Calculated properties

[mBJ] cadmium dolomite (Mg0.5Cd0.5CO3), -4.5% uniaxial strain along [11-20]: calculated VBM–CBM gap = 6.37 eV
[PBEsol] ZnCd3Mg2O6 (P2/m), -0.5% uniaxial strain along [010]: calculated VBM–CBM gap = 0.19 eV
[BLYP] ScMg4Se5 (I4/mmm): calculated VBM–CBM gap = 0.00 eV
[CAM-B3LYP] CuAs2O6 (P-1), -0.8% uniaxial strain along [010]: calculated VBM–CBM gap = 7.15 eV
[OFR2] Bi2Ca2Sr2Se (I4/mmm), at 2 GPa: calculated VBM–CBM gap = 0.83 eV
[MN12-SX] Pb6S2SeTe3 (C2/m): calculated VBM–CBM gap = 1.33 eV
[HSE06] tetragonal InAgSe2, +1% biaxial strain in the (110) plane, other dimensions held: calculated VBM–CBM gap = 0.97 eV [experiment: unstrained InAgSe2 (I-42d): band gap 1.18 eV]
[HSE06] BiAcK2S4 (P2/m), on the lattice of K2AcBiSe4: calculated VBM–CBM gap = 2.46 eV
[LDA] NiAs-type NbS, -1.5% uniaxial strain along [1-100]: calculated VBM–CBM gap = 0.00 eV
[vdW-DF3-opt2] LaGa (Pm-3m): calculated VBM–CBM gap = 0.00 eV
[WC] TaTi4C5 (I4/m): calculated VBM–CBM gap = 0.00 eV
[rev-vdW-DF2] Pt3ZrSSe7 (Cm): calculated VBM–CBM gap = 0.00 eV